DFT results

| Crystal | Theory | Remark | SD over samples of the activation energy for defect diffusion (charge +1, 100–400 °C) [eV] |
|---|---|---|---|
| interstitial hydrogen in amorphous SnO2 | DD-PBE0 + transition-state theory with r2SCAN prefactors | a learned potential made the glass; the activation energy is too high, to judge by measurements on In-Ga-Zn oxides | 0.19 |
| interstitial H in amorphous In-W oxide (In:W = 5:1) | HISS + transition-state theory with r2SCAN prefactors | a learned potential made the glass; the activation energy is too high, to judge by measurements on In-Ga-Zn oxides | 0.24 |
| interstitial hydrogen in low-density amorphous InGaZnO4 (4.75 g/cm³) | r2SCAN + transition-state theory | a learned potential made the glass; the activation energy is too high, to judge by measurements | 0.24 |
| interstitial H in amorphous In-Ga-Zn oxide (In:Ga:Zn = 3:1:1) | HSE06 (relaxed in HSE06) + transition-state theory with r2SCAN prefactors | a learned potential made the glass; the activation energy is too high, to judge by measurements | 0.11 |